Simulation summary

## radium barium gold antimonide (Ra₂Ba₄Au₃Sb₃) (P3̄m1), (011̄4) slab
r2SCAN+rVV10 results
surface energy per unit area: 0.60 J m⁻²

## Mg-Nb-Fe-Co compound Mg₃NbFeCo (F4̄3m), (110) slab
r2SCAN meta-GGA results
surface energy per unit area: 1.43 J m⁻²